r2SCAN+rVV10 run on SnAg₂Rb₃Cl₉ in #164 finished: volume = 27.8 Å³ per atom